Relaxed structures from a DFT study of these cases:
- an O vacancy with added N near the interface of amorphous ZrO2 on amorphous SiO2
- an O vacancy near the interface of amorphous ZrO2 on amorphous SiO2

They can include metastable forms and reference structures, such as a clean host or a free molecule. Learned potentials proposed many of the starting structures, and made any amorphous part.

A periodic cell (NO149Si35Zr40, net moment 1 μB), relaxed in r2SCAN:
225
Lattice="11 0 0 0 11 0 0 0 24.5741" pbc="T T T"
O 6.973 3.628 0.082
Zr 8.019 7.324 0.109
Si 7.954 2.324 0.179
Zr 3.245 10.749 0.236
O 1.152 3.263 0.535
O 0.672 8.688 0.491
O 7.006 1.206 0.941
Zr 4.297 7.579 0.87
O 9.269 2.75 1.055
Zr 10.548 4.631 1.156
O 6.219 7.99 1.227
O 1.556 0.263 1.277
Zr 10.744 10.337 1.331
O 8.65 5.771 1.428
O 8.989 8.663 1.441
Zr 7.227 10.034 1.526
O 3.952 0.843 1.869
O 3.349 9.239 1.938
O 8.993 0.099 2.068
Zr 2.214 2.126 2.057
O 0.526 5.944 2.309
O 4.15 3.331 2.445
O 3.417 6.675 2.45
Zr 5.646 1.921 2.681
O 0.167 1.545 2.968
O 7.348 2.993 3.003
O 0.194 9.128 3.001
O 5.822 10.749 2.985
Zr 9.214 1.895 3.15
O 9.769 4.117 3.225
Zr 7.8 5.01 3.183
Zr 1.685 7.687 3.258
O 1.601 3.574 3.371
O 7.506 9.08 3.37
Zr 9.339 8.277 3.51
Zr 3.908 4.996 3.644
Zr 3.737 10.443 3.569
O 5.88 5.471 3.668
O 2.573 1.04 3.962
Zr 0.308 5.051 4.343
O 8.366 6.604 4.3
O 8.181 0.578 4.471
O 5.328 1.651 4.635
O 2.181 5.987 4.572
O 10.965 7.18 4.566
O 2.758 8.779 4.552
Zr 1.081 2.039 4.965
Zr 6.723 10.034 4.968
O 9.938 2.346 5.257
O 3.787 3.819 5.298
O 4.706 10.138 5.339
O 0.268 0.152 5.54
O 7.523 4.373 5.488
O 9.178 9.076 5.451
O 6.194 8.103 5.594
O 1.189 3.877 5.828
O 4.433 6.242 5.75
Zr 6.519 6.152 5.905
O 10.08 5.285 6.015
Zr 9.249 0.369 6.175
Zr 4.381 2.151 6.317
Zr 4.16 8.29 6.283
Zr 9.931 7.34 6.404
Zr 8.976 3.67 6.607
Zr 2.712 5.237 6.599
O 2.293 1.47 6.688
O 7.369 10.604 6.854
O 8.107 6.759 7.176
O 0.348 8.504 7.231
Zr 1.206 10.527 7.186
O 8.394 1.847 7.293
O 5.888 2.809 7.534
O 2.758 9.295 7.491
O 4.715 0.589 7.758
O 1.023 5.825 7.762
O 3.395 3.681 7.857
O 10.367 10.926 7.977
O 5.96 5.66 8.14
O 3.433 6.602 8.12
O 5.069 8.722 8.131
Zr 6.753 0.97 8.338
O 0.315 3.044 8.322
O 8.95 4.252 8.596
Zr 1.684 7.654 8.622
Zr 2.099 2.318 8.783
O 2.04 0.295 8.984
Zr 7.834 6.066 9.149
Zr 4.017 10.248 9.137
Zr 5.193 3.876 9.256
Zr 0.003 4.749 9.303
O 9.864 6.656 9.266
Zr 4.797 7.239 9.557
O 6.122 10.49 9.679
O 8.514 1.007 9.75
O 3.776 2.309 9.931
O 6.853 7.607 9.923
O 3.149 8.45 9.907
O 0.455 9.032 9.896
Zr 10.213 10.793 9.967
O 6.241 2.246 10.076
O 6.964 4.6 10.291
O 1.165 6.366 10.32
Zr 8.178 2.931 10.531
N 3.986 5.255 10.537
O 1.459 3.777 10.657
O 9.12 9.266 10.853
O 0.126 1.145 11.014
O 9.924 3.967 11.011
Zr 10.484 7.613 10.969
Zr 7.078 9.405 11.049
O 5.098 8.57 11.417
O 4.02 10.941 11.44
O 4.228 4.286 11.653
O 8.799 6.598 11.723
Zr 4.24 2.067 11.838
Zr 2.302 5.466 11.895
Zr 0.206 2.794 12.089
Si 4.228 9.589 12.337
O 7.34 10.889 12.32
O 8.319 2.324 12.432
O 0.663 7.013 12.626
O 2.389 2.019 12.658
O 7.202 8.179 13.04
O 2.86 9.014 12.975
Si 7.279 1.273 13.139
O 5.776 1.893 13.059
Si 8.327 6.984 13.199
O 0.991 4.369 13.401
O 3.316 6.254 13.457
O 5.206 9.835 13.642
O 0.216 1.966 13.956
O 9.571 7.709 13.959
Si 1.749 1.527 14.098
O 7.722 5.819 14.132
Si 0.142 7.338 14.137
Si 6.22 8.734 14.268
O 1.829 10.961 14.285
Si 2.217 9.432 14.407
O 7.682 0.989 14.686
O 9.615 4.172 14.713
Si 4.296 6.222 14.72
O 5.424 7.413 14.711
O 0.874 8.628 14.717
O 4.966 4.734 14.849
Si 0.211 4.527 14.861
O 0.349 6.119 15.15
O 2.698 2.219 15.188
Si 8.305 4.9 15.343
O 7.229 9.433 15.324
O 3.224 9.243 15.643
Si 7.834 10.878 15.832
O 7.157 3.9 15.908
Si 5.548 3.937 16.146
O 0.688 3.833 16.234
O 3.555 6.439 16.161
O 4.968 2.435 16.359
O 9.37 10.864 16.37
Si 3.44 1.968 16.601
O 8.766 5.848 16.578
O 3.262 0.45 17.073
O 0.44 1.331 17.131
Si 3.467 9.863 17.108
O 6.996 0.253 17.162
Si 0.988 2.842 17.476
O 5.011 4.708 17.485
O 4.994 9.654 17.496
Si 10.095 0.566 17.645
Si 4.313 6.176 17.57
O 2.595 2.835 17.683
O 5.579 7.147 17.794
Si 8.968 5.761 18.178
O 2.569 9.087 18.199
Si 6.272 10.279 18.211
O 9.21 1.706 18.409
O 10.337 6.487 18.629
O 8.857 4.234 18.657
O 3.258 6.517 18.747
O 7.152 8.997 18.678
O 10.376 10.457 18.79
O 0.271 3.283 18.861
O 7.819 6.5 18.99
Si 6.598 7.503 18.984
Si 9.709 3.013 19.238
Si 2.672 7.93 19.333
O 5.922 0.128 19.533
O 1.224 7.68 19.921
Si 10.708 7.195 20.038
Si 9.832 10.124 20.285
O 5.929 7.307 20.438
O 9.83 8.514 20.408
O 3.619 8.454 20.554
O 8.344 10.687 20.571
Si 6.904 0.377 20.79
O 9.501 2.847 20.84
O 7.059 1.965 20.977
O 10.509 6.116 21.242
Si 4.676 7.568 21.415
O 10.8 10.866 21.357
Si 8.194 2.768 21.8
O 3.898 6.225 21.873
O 6.185 10.774 22.099
O 7.645 4.239 22.17
O 5.306 8.366 22.695
Si 0.331 0.317 22.81
O 0.909 1.849 22.772
Si 10.631 6.549 22.808
O 0.992 7.492 22.774
O 2.498 4.087 22.929
O 5.096 4.164 22.921
Si 3.782 5.105 23.059
O 1.625 10.269 23.119
O 8.429 1.987 23.218
O 9.363 7.415 23.259
Si 6.079 9.683 23.26
Si 6.593 4.565 23.372
Si 1.89 2.782 23.689
Si 1.506 8.676 23.712
O 6.709 6.097 23.789
O 10.733 5.331 23.878
O 10.345 0.039 24.032
O 7.484 9.353 23.991
O 3.088 8.635 24.072
O 3.032 1.787 24.286
O 3.806 5.906 24.455
O 5.228 10.26 24.529

A periodic cell (NO149Si35Zr40, net moment 1 μB), relaxed in r2SCAN:
225
Lattice="11 0 0 0 11 0 0 0 24.5741" pbc="T T T"
O 7.034 3.659 0.109
Zr 8.05 7.355 0.109
Si 8.024 2.351 0.191
Zr 3.252 10.736 0.254
O 0.743 8.627 0.478
O 1.204 3.267 0.561
O 7.066 1.213 0.91
Zr 4.335 7.576 0.924
O 9.339 2.789 1.069
Zr 10.624 4.666 1.163
O 1.544 0.256 1.313
O 8.733 5.754 1.338
O 6.257 8.006 1.277
Zr 10.767 10.255 1.273
O 9.036 8.671 1.459
Zr 7.294 10.072 1.533
O 3.942 0.844 1.886
O 3.355 9.225 1.941
O 9.097 0.148 2.04
Zr 2.234 2.14 2.108
O 4.174 3.31 2.441
O 0.574 5.97 2.369
O 3.422 6.679 2.503
Zr 5.68 1.921 2.657
O 7.411 2.952 2.945
O 5.842 10.788 2.929
Zr 7.817 4.944 3.014
O 0.228 9.116 3.018
O 0.282 1.679 3.059
Zr 9.319 1.927 3.163
O 9.807 4.173 3.234
Zr 1.698 7.67 3.301
O 1.766 3.685 3.435
O 7.616 9.217 3.403
O 5.879 5.43 3.5
Zr 3.844 4.96 3.644
Zr 9.387 8.293 3.565
Zr 3.702 10.463 3.558
O 2.62 1.095 4.01
O 8.26 6.622 4.122
Zr 0.328 5.074 4.425
O 8.28 0.623 4.455
O 5.47 1.701 4.636
O 10.919 7.149 4.635
O 2.746 8.814 4.577
O 2.195 6.038 4.674
Zr 6.711 10.21 4.92
Zr 1.171 2.087 5.086
O 10.007 2.437 5.277
O 7.53 4.398 5.344
O 4.709 10.254 5.263
O 3.899 3.899 5.383
Zr 6.563 6.285 5.474
O 6.196 8.261 5.462
O 9.29 9.008 5.525
O 0.335 0.23 5.681
O 4.538 6.321 5.673
O 1.27 3.961 5.898
Zr 9.286 0.413 6.204
O 10.113 5.317 6.157
Zr 4.519 2.187 6.34
Zr 4.205 8.422 6.256
Zr 8.887 3.698 6.581
Zr 9.886 7.323 6.569
O 2.476 1.679 6.714
Zr 2.813 5.235 6.692
O 7.386 10.657 6.803
O 7.916 6.648 7.072
Zr 1.041 10.16 7.203
O 8.446 1.859 7.299
O 0.581 8.148 7.322
O 2.966 9.828 7.263
O 4.947 0.604 7.602
O 6.011 2.88 7.609
O 3.212 7.076 7.622
O 10.036 10.45 7.892
O 3.463 3.757 8.037
O 5.148 8.791 8.011
O 1.256 5.552 8.084
O 0.107 2.951 8.216
Zr 6.836 0.96 8.355
O 5.641 5.753 8.492
O 8.802 4.255 8.561
Zr 1.933 2.297 8.677
O 1.343 0.309 8.856
Zr 3.96 10.509 9.046
Zr 7.698 6.045 9.071
O 9.729 6.643 9.11
Zr 1.715 7.384 9.072
Zr 5.203 3.863 9.31
Zr 10.813 4.645 9.269
Zr 4.824 7.469 9.467
O 3.581 1.542 9.697
O 3.13 8.769 9.684
O 6.04 10.493 9.729
O 8.506 1.03 9.78
O 6.899 7.658 9.923
O 0.424 8.879 9.911
Zr 10.262 10.72 9.887
O 6.121 2.179 10.159
O 3.276 6.307 10.225
O 6.942 4.569 10.335
O 1.47 3.593 10.472
O 0.774 6.144 10.576
Zr 8.085 2.86 10.687
O 9.05 9.305 10.825
O 9.891 3.793 10.994
Zr 10.285 7.58 11.023
Zr 7.026 9.419 11.114
O 10.974 1.004 11.161
N 3.993 3.855 11.159
O 5.042 8.417 11.439
O 3.857 10.71 11.485
Zr 4.212 1.774 11.683
Zr 2.452 5.247 11.716
O 8.742 6.573 11.911
Zr 0.273 2.695 12.064
Si 4.122 9.387 12.37
O 7.285 10.892 12.382
O 2.368 1.954 12.586
O 8.075 2.376 12.586
O 0.363 7.507 12.694
O 5.572 1.758 13.098
O 7.152 8.187 13.113
O 2.827 8.761 13.117
Si 7.106 1.241 13.238
O 0.93 4.404 13.268
O 3.417 5.974 13.321
Si 8.245 6.979 13.375
O 5.126 9.763 13.629
O 0.266 1.924 13.945
Si 1.797 1.465 14.053
O 7.591 5.778 14.228
O 1.939 10.898 14.209
Si 10.984 7.5 14.254
O 9.372 7.694 14.301
Si 6.121 8.694 14.316
Si 2.192 9.36 14.498
O 9.59 4.197 14.623
Si 0.188 4.578 14.74
Si 4.293 6.08 14.664
O 5.336 7.343 14.676
O 7.499 0.959 14.779
O 5.017 4.633 14.863
O 0.796 8.703 14.945
O 0.365 6.156 15.045
O 2.736 2.181 15.135
Si 8.288 4.834 15.357
O 7.059 9.408 15.426
O 3.225 9.218 15.73
Si 7.687 10.851 15.918
O 7.179 3.81 15.969
O 0.673 3.853 16.103
O 3.505 6.319 16.08
Si 5.565 3.878 16.195
O 4.945 2.398 16.439
O 9.236 10.856 16.419
Si 3.398 1.96 16.589
O 8.816 5.744 16.588
O 3.157 0.458 17.089
O 0.336 1.368 17.06
O 6.862 0.254 17.243
Si 3.366 9.877 17.193
Si 0.916 2.88 17.367
O 5.023 4.714 17.494
Si 4.288 6.17 17.499
Si 10.026 0.587 17.639
O 2.518 2.858 17.614
O 5.541 7.179 17.684
O 4.843 9.687 17.744
Si 8.936 5.737 18.191
O 2.412 9.103 18.239
Si 6.177 10.309 18.337
O 9.162 1.72 18.439
O 0.204 3.353 18.747
O 3.241 6.545 18.674
O 10.305 6.455 18.652
O 7.067 9.017 18.744
O 8.759 4.246 18.762
O 10.368 10.488 18.78
O 7.778 6.548 18.903
Si 6.525 7.501 18.923
Si 9.686 3.035 19.237
Si 2.63 7.915 19.324
O 5.92 0.18 19.661
Si 10.685 7.171 20.049
O 1.22 7.582 19.953
Si 9.857 10.135 20.282
O 5.845 7.208 20.357
O 9.849 8.524 20.396
O 3.588 8.441 20.54
O 8.38 10.705 20.613
Si 6.962 0.437 20.86
O 9.587 2.872 20.856
O 7.144 2.026 21
O 10.472 6.109 21.265
O 10.868 10.853 21.336
Si 4.668 7.572 21.39
Si 8.284 2.821 21.822
O 3.903 6.255 21.94
O 7.723 4.285 22.208
O 6.269 10.895 22.208
O 5.372 8.435 22.588
O 1.038 7.488 22.737
Si 0.381 0.298 22.796
O 0.943 1.837 22.798
Si 10.675 6.552 22.815
O 5.153 4.186 22.936
O 2.554 4.077 22.966
Si 3.827 5.112 23.103
O 1.678 10.252 23.132
O 8.522 2.036 23.237
O 9.424 7.429 23.298
Si 6.103 9.716 23.268
Si 6.646 4.594 23.391
Si 1.933 2.771 23.711
Si 1.577 8.641 23.695
O 6.728 6.13 23.809
O 10.828 5.343 23.885
O 7.502 9.359 24.011
O 10.374 10.984 23.993
O 3.155 8.599 24.065
O 3.063 1.759 24.293
O 3.859 5.888 24.516
O 5.231 10.243 24.543

A periodic cell (NO149Si35Zr40, charge +1), relaxed in r2SCAN:
225
Lattice="11 0 0 0 11 0 0 0 24.5741" pbc="T T T"
O 7.013 3.666 0.091
Zr 8.03 7.359 0.075
Si 7.986 2.355 0.19
Zr 3.26 10.759 0.272
O 0.704 8.673 0.487
O 1.185 3.292 0.565
Zr 4.301 7.558 0.929
O 7.041 1.234 0.96
O 9.296 2.792 1.079
Zr 10.593 4.669 1.165
O 6.216 8 1.224
O 1.568 0.264 1.334
Zr 10.764 10.312 1.306
O 8.686 5.826 1.435
O 9.007 8.696 1.417
Zr 7.243 10.064 1.507
O 3.952 0.849 1.917
O 3.33 9.214 1.998
O 9.041 0.116 2.062
Zr 2.23 2.148 2.095
O 0.572 5.954 2.349
O 4.179 3.325 2.506
O 3.415 6.65 2.526
Zr 5.665 1.918 2.732
O 0.219 1.641 3.005
O 7.369 3.002 3.015
O 0.198 9.116 3.007
O 5.811 10.744 2.981
Zr 9.244 1.915 3.133
Zr 7.822 5.004 3.132
O 9.782 4.163 3.241
Zr 1.686 7.692 3.311
O 7.504 9.077 3.335
O 1.698 3.638 3.431
Zr 9.331 8.261 3.463
Zr 3.712 10.449 3.59
Zr 3.869 4.979 3.711
O 5.886 5.427 3.687
O 2.592 1.065 4.028
O 8.3 6.607 4.302
O 8.141 0.591 4.415
Zr 0.317 5.061 4.388
O 10.911 7.17 4.554
O 2.718 8.787 4.648
O 5.333 1.637 4.681
O 2.159 6.009 4.696
Zr 6.704 10.049 4.915
Zr 1.093 2.04 5.019
O 9.938 2.361 5.236
O 4.695 10.153 5.334
O 3.81 3.8 5.419
O 9.163 9.081 5.398
O 0.227 0.176 5.529
O 7.551 4.369 5.515
O 6.156 8.138 5.59
Zr 6.502 6.147 5.748
O 4.422 6.27 5.694
O 1.19 3.883 5.879
Zr 9.202 0.38 6.118
O 10.105 5.33 6.095
Zr 4.182 8.339 6.328
Zr 4.336 2.04 6.364
Zr 9.855 7.363 6.382
Zr 9.007 3.65 6.619
Zr 2.729 5.149 6.677
O 2.282 1.432 6.763
O 7.322 10.602 6.822
O 8.029 6.762 7.119
Zr 1.057 10.388 7.15
O 8.336 1.842 7.222
O 0.454 8.321 7.198
O 2.794 9.486 7.544
O 5.843 2.774 7.591
O 4.812 0.463 7.676
O 3.332 6.869 7.809
O 10.073 10.587 7.848
O 1.132 5.703 7.913
O 3.322 3.654 8.043
O 5.846 5.675 8.12
O 5.096 8.731 8.141
O 0.126 3.021 8.195
Zr 6.758 0.912 8.295
O 8.809 4.2 8.609
Zr 1.627 7.577 8.776
O 1.295 0.296 8.948
Zr 1.869 2.245 8.894
Zr 7.815 6.087 9.059
Zr 5.168 3.983 9.161
O 9.819 6.609 9.216
Zr 3.965 10.345 9.177
Zr 10.909 4.703 9.285
Zr 4.806 7.27 9.53
O 8.416 1.138 9.699
O 3.58 1.477 9.748
O 6.041 10.54 9.834
Zr 10.252 10.774 9.846
O 6.867 7.614 9.885
O 3.155 8.434 9.902
O 0.448 8.984 9.879
O 6.005 2.358 10.201
O 6.886 4.668 10.26
O 3.998 5.404 10.317
O 1.089 6.285 10.448
Zr 8.091 2.996 10.511
O 1.328 3.626 10.499
O 9.078 9.256 10.676
O 10.958 1.175 11.036
O 9.785 4.051 10.99
Zr 10.437 7.6 11.005
Zr 7.086 9.346 11.12
O 5.104 8.33 11.447
O 3.861 10.625 11.461
Zr 4.53 1.641 11.619
Zr 2.505 5.102 11.801
O 8.829 6.667 11.886
Zr 10.889 2.755 12.158
N 3.383 3.213 12.272
O 7.64 10.806 12.33
O 2.419 2.06 12.444
O 8.599 2.276 12.417
Si 4.175 9.31 12.353
O 0.454 7.451 12.697
O 6.045 1.779 12.907
Si 7.539 1.202 13.117
O 7.211 8.198 13.103
O 2.9 8.709 13.128
O 0.914 4.374 13.266
O 3.436 6.038 13.304
Si 8.328 7.017 13.36
O 5.229 9.803 13.532
O 0.298 1.854 13.925
Si 1.855 1.522 13.976
O 2.094 10.953 13.977
O 7.662 5.815 14.202
Si 0.057 7.536 14.249
O 9.447 7.731 14.295
Si 6.191 8.742 14.296
Si 2.243 9.426 14.434
O 9.633 4.221 14.57
Si 4.322 6.148 14.645
O 7.844 0.971 14.688
O 5.365 7.419 14.665
Si 0.223 4.624 14.759
O 5.07 4.715 14.832
O 0.828 8.804 14.873
O 2.777 2.226 15.064
O 0.44 6.196 15.056
Si 8.333 4.857 15.335
O 7.148 9.472 15.372
O 3.247 9.315 15.678
O 7.214 3.842 15.931
Si 7.85 10.881 15.87
O 0.668 3.863 16.104
O 3.522 6.373 16.054
Si 5.599 3.938 16.157
O 4.972 2.457 16.378
Si 3.427 2.02 16.54
O 9.366 10.808 16.451
O 8.902 5.726 16.57
O 3.166 0.526 17.051
O 0.408 1.385 17.083
Si 3.425 9.948 17.148
O 6.984 0.328 17.156
Si 0.949 2.909 17.38
O 5.061 4.773 17.457
Si 4.284 6.21 17.485
O 2.56 2.932 17.56
O 4.939 9.801 17.584
Si 10.111 0.588 17.669
O 5.49 7.264 17.703
Si 8.956 5.746 18.182
O 2.519 9.14 18.204
Si 6.265 10.377 18.235
O 9.22 1.729 18.43
O 3.214 6.546 18.652
O 10.304 6.485 18.66
O 7.115 9.059 18.659
O 0.24 3.377 18.761
O 8.79 4.26 18.772
O 7.748 6.55 18.809
O 10.447 10.51 18.828
Si 6.541 7.56 18.892
Si 9.718 3.046 19.245
Si 2.653 7.944 19.295
O 5.973 0.223 19.568
O 1.222 7.672 19.912
Si 10.704 7.206 20.047
Si 9.875 10.148 20.305
O 5.911 7.298 20.358
O 9.842 8.536 20.412
O 3.613 8.448 20.515
O 8.391 10.719 20.594
Si 6.965 0.44 20.817
O 9.598 2.86 20.861
O 7.143 2.024 20.996
O 10.52 6.134 21.262
Si 4.691 7.587 21.371
O 10.86 10.86 21.383
Si 8.287 2.807 21.819
O 3.932 6.254 21.894
O 6.237 10.86 22.133
O 7.734 4.277 22.194
O 5.333 8.431 22.616
Si 0.385 0.331 22.824
O 0.958 1.864 22.801
Si 10.676 6.578 22.816
O 1.045 7.508 22.765
O 5.15 4.184 22.906
O 2.551 4.098 22.96
Si 3.834 5.122 23.067
O 8.494 2.022 23.244
Si 6.084 9.726 23.244
O 1.681 10.285 23.159
O 9.416 7.454 23.277
Si 6.644 4.588 23.362
Si 1.93 2.803 23.72
Si 1.559 8.677 23.72
O 6.741 6.124 23.77
O 10.782 5.369 23.899
O 10.385 0.052 24.035
O 7.482 9.373 23.991
O 3.134 8.632 24.112
O 3.053 1.8 24.346
O 3.862 5.902 24.481
O 5.24 10.293 24.529

A periodic cell (NO149Si35Zr40, charge +1), relaxed in r2SCAN:
225
Lattice="11 0 0 0 11 0 0 0 24.5741" pbc="T T T"
Zr 8.002 7.403 0.039
O 7.009 3.712 0.087
Si 7.971 2.388 0.171
Zr 3.217 10.773 0.253
O 1.148 3.307 0.545
O 0.693 8.671 0.459
O 7.014 1.269 0.928
Zr 4.287 7.596 0.913
O 9.286 2.825 1.053
Zr 10.579 4.707 1.135
O 6.204 8.035 1.231
Zr 10.72 10.307 1.237
O 1.506 0.293 1.306
O 8.683 5.839 1.337
O 8.979 8.725 1.409
Zr 7.229 10.112 1.504
O 3.909 0.879 1.885
O 9.043 0.177 2.024
O 3.3 9.253 1.955
Zr 2.2 2.177 2.071
O 0.55 5.991 2.342
O 4.143 3.349 2.457
O 3.369 6.71 2.507
Zr 5.638 1.959 2.69
O 0.217 1.73 3.029
O 7.352 3.028 2.95
Zr 7.771 5.02 2.992
O 0.169 9.156 2.984
O 5.777 10.821 2.952
Zr 9.25 1.971 3.122
O 9.746 4.227 3.208
Zr 1.641 7.72 3.283
O 1.718 3.707 3.425
O 7.522 9.22 3.357
O 5.839 5.492 3.52
Zr 9.311 8.327 3.473
Zr 3.814 5.01 3.64
Zr 3.651 10.492 3.557
O 2.558 1.115 3.974
O 8.217 6.654 4.172
O 8.19 0.667 4.417
Zr 0.29 5.093 4.387
O 10.857 7.186 4.554
O 2.669 8.848 4.606
O 5.43 1.73 4.681
O 2.135 6.061 4.683
Zr 6.649 10.223 4.904
Zr 1.112 2.113 5.018
O 9.926 2.49 5.25
O 4.637 10.268 5.293
O 3.855 3.909 5.384
O 7.423 4.423 5.392
O 9.191 9.08 5.422
Zr 6.502 6.301 5.52
O 6.144 8.285 5.499
O 0.232 0.291 5.62
O 4.46 6.362 5.63
O 1.213 3.944 5.894
O 10.07 5.349 6.091
Zr 9.185 0.484 6.167
Zr 4.154 8.442 6.267
Zr 4.506 2.226 6.39
Zr 9.808 7.389 6.413
Zr 8.837 3.759 6.546
Zr 2.77 5.232 6.648
O 2.426 1.606 6.68
O 7.283 10.768 6.787
O 7.95 6.717 7.062
O 0.484 8.225 7.212
Zr 0.933 10.26 7.153
O 8.409 1.935 7.309
O 2.804 9.675 7.471
O 4.861 0.622 7.657
O 5.933 2.936 7.727
O 3.275 7.011 7.673
O 9.908 10.431 7.823
O 3.424 3.75 8.04
O 1.19 5.66 7.962
O 5.112 8.819 8.02
Zr 6.769 1.041 8.364
O 0.205 3.041 8.402
O 5.752 5.78 8.353
Zr 1.979 2.216 8.602
O 8.865 4.339 8.552
O 1.052 0.388 8.8
Zr 1.658 7.549 8.825
Zr 7.745 6.105 9.06
Zr 4.028 10.382 9.122
Zr 10.816 4.776 9.233
O 9.792 6.71 9.191
Zr 5.055 4.061 9.433
Zr 4.886 7.402 9.477
O 3.414 1.304 9.71
O 6.091 10.534 9.731
O 8.413 1.17 9.792
O 3.16 8.555 9.821
Zr 10.19 10.785 9.838
O 6.938 7.718 9.873
O 0.424 8.967 9.862
O 5.9 2.363 10.331
O 6.944 4.657 10.33
O 3.881 5.862 10.333
O 1.021 6.249 10.426
Zr 8.111 2.987 10.716
O 1.9 3.492 10.666
O 9.101 9.31 10.864
O 10.062 3.783 10.972
Zr 10.415 7.626 11.034
N 3.335 3.595 11.146
Zr 7.073 9.432 11.136
O 10.862 0.991 11.205
O 5.13 8.381 11.454
O 3.971 10.641 11.479
Zr 4.205 1.698 11.659
Zr 2.484 5.431 11.828
O 8.822 6.559 11.787
Zr 0.393 2.614 12.129
Si 4.217 9.341 12.4
O 7.293 10.941 12.361
O 2.324 1.677 12.627
O 7.994 2.458 12.581
O 0.606 7.183 12.66
O 5.52 1.738 13.137
O 7.249 8.148 13.087
O 2.862 8.821 13.102
Si 7.072 1.276 13.243
O 1.052 4.34 13.311
Si 8.344 6.926 13.274
O 3.516 6.08 13.387
O 5.224 9.698 13.65
O 0.288 1.948 14.022
Si 1.789 1.362 14.143
O 7.727 5.718 14.137
O 9.538 7.645 14.105
Si 0.126 7.316 14.206
Si 6.259 8.66 14.33
O 1.749 10.809 14.411
Si 2.227 9.304 14.527
O 9.661 4.101 14.67
Si 4.403 6.101 14.734
O 7.527 0.972 14.763
Si 0.266 4.443 14.787
O 5.503 7.312 14.757
O 5.071 4.626 14.875
O 0.906 8.505 14.925
O 2.801 2.088 15.146
O 0.395 6.023 15.099
Si 8.361 4.811 15.341
O 7.226 9.4 15.387
O 3.323 9.184 15.692
Si 7.802 10.862 15.888
O 7.239 3.808 15.954
O 3.596 6.329 16.131
O 0.759 3.764 16.164
Si 5.63 3.852 16.197
O 9.361 10.906 16.345
O 5.032 2.36 16.41
O 8.827 5.789 16.549
Si 3.494 1.903 16.597
O 3.277 0.404 17.111
O 0.469 1.302 17.127
Si 3.489 9.822 17.162
O 7.016 0.202 17.252
Si 1.032 2.814 17.44
O 5.077 4.661 17.507
Si 10.108 0.563 17.633
O 2.64 2.807 17.639
Si 4.338 6.113 17.565
O 4.994 9.623 17.62
O 5.574 7.123 17.802
Si 8.998 5.743 18.154
O 2.539 9.035 18.194
Si 6.282 10.246 18.307
O 9.257 1.702 18.436
O 10.348 6.501 18.61
O 8.905 4.226 18.66
O 3.257 6.459 18.719
O 0.325 3.286 18.822
O 7.147 8.957 18.775
O 10.356 10.424 18.757
O 7.827 6.463 18.947
Si 6.597 7.449 19.001
Si 9.773 3.018 19.237
Si 2.683 7.873 19.314
O 5.945 0.128 19.607
O 1.252 7.622 19.938
Si 10.72 7.19 20.023
Si 9.855 10.126 20.272
O 9.866 8.518 20.416
O 5.941 7.196 20.456
O 3.657 8.424 20.503
O 8.38 10.695 20.621
Si 6.955 0.428 20.824
O 7.137 2.019 20.946
O 9.579 2.889 20.851
O 10.501 6.116 21.232
O 10.869 10.88 21.304
Si 4.699 7.573 21.408
Si 8.255 2.824 21.787
O 3.893 6.278 21.947
O 7.683 4.288 22.162
O 6.225 10.916 22.168
O 5.33 8.462 22.628
O 1.017 7.521 22.729
Si 0.363 0.333 22.764
O 0.925 1.872 22.774
Si 10.656 6.582 22.779
O 5.119 4.194 22.925
O 2.518 4.115 22.962
Si 3.804 5.129 23.1
O 1.658 10.29 23.125
O 8.46 2.051 23.221
O 9.394 7.455 23.248
Si 6.618 4.615 23.348
Si 6.061 9.766 23.254
Si 1.89 2.812 23.699
O 6.709 6.157 23.746
Si 1.542 8.68 23.685
O 10.785 5.382 23.867
O 10.347 0.03 23.959
O 7.466 9.417 23.992
O 3.116 8.638 24.078
O 3.013 1.812 24.323
O 3.841 5.901 24.52
O 5.204 10.311 24.537
